Calculated properties

| crystal | symmetry | system | theory | remark | surface energy [J/m²] |
|---|---|---|---|---|---|
| Ta2WMn(110) surface | #225 | 6.6 Å thick layer | HISS | doubtful: it includes the strain energy of another functional's geometry | 2.14 |